{"formula": "C₁₅H₁₃ClN₂O₂", "sg": "Cc", "xc": "r²SCAN+rVV10", "Cl-site Vzz [×10²¹ V/m²]": 34.6, "quadrupole asymmetry parameter for chlorine": 0.11, "magnitude of CQ(Cl) [MHz]": 68.3, "highest-frequency Cl NQR line [MHz]": 34.2}
{"formula": "NaInCr₂O₈·2H₂O", "sg": "C2/m", "xc": "r²SCAN shifted to the HSE06 gap", "direct absorption onset at α = 1 μm⁻¹ [eV]": 4.21, "calculated blueshift of the absorption onset from the bandgap [eV]": 0.12, "direct absorption onset at α = 10 μm⁻¹ [eV]": 4.30, "direct absorption coefficient at 589 nm [per μm]": 0.00, "limiting efficiency of a 0.5-micrometre-thick solar cell based on the direct absorption spectrum [%]": 0.0}
{"formula": "InAgMg₂", "sg": "Pmm2", "xc": "r2SCAN meta-GGA", "closest Mg–Ag contact distance [Å]": 2.98, "closest Mg–In contact distance [Å]": 2.99}
{"formula": "PdNi₂Sc₄", "sg": "R3̄m", "xc": "r2SCAN meta-GGA", "shear modulus [GPa]": 36.5, "E [GPa]": 96.9, "negative ratio of transverse to axial strain": 0.33, "ρ [g/cc]": 5.30, "bulk modulus under hydrostatic loading [GPa]": 93.4, "universal anisotropy index (5G_V/GR + KV/KR − 6)": 1.0}
{"formula": "Ga₆Sc", "sg": "P4/nbm", "xc": "r2SCAN meta-GGA", "Sc-site Vzz [×10²¹ V/m²]": -1.79, "quadrupole asymmetry parameter for scandium": 0.00, "magnitude of CQ(Sc) [MHz]": 9.50, "highest-frequency Sc NQR line [MHz]": 2.04}
{"formula": "C₁₃H₁₄O₄", "sg": "P1̄", "xc": "r²SCAN+rVV10", "conduction-band density-of-states effective mass [m0]": 15, "effective density of states in the conduction band at 300 K [per cm³]": 1.5e+21, "energy separation to the next conduction band [eV]": 0.16, "effective hole mass [m0]": 6.9, "mh* (DOS) [m0]": 8.1, "valence-band effective DOS at 300 K [per cm³]": 5.8e+20}
{"formula": "Na3PaF7", "sg": "Cm", "xc": "r2SCAN meta-GGA", "E_above_hull [meV per atom]": 40, "cohesive energy per atom [eV per atom]": 4.94, "ρ [g/cc]": 4.29, "E_form (SOC) [eV per atom]": -3.509}
{"formula": "Y4Zr3O12", "sg": "P-1", "xc": "r²SCAN shifted to the HSE06 gap", "direct absorption onset at α = 1 μm⁻¹ [eV]": 6.01, "calculated blueshift of the absorption onset from the bandgap [eV]": 0.18, "direct absorption onset at α = 10 μm⁻¹ [eV]": 6.34, "direct absorption coefficient at 589 nm [per μm]": 0.00, "limiting efficiency of a 0.5-micrometre-thick solar cell based on the direct absorption spectrum [%]": 0.0}